Calculated properties

arsenopyrite-type FeSbS, (010) face, 5.8 Å slab by DFT-PBEsol (remark: doubtful) -> surface energy 1.19 J/m²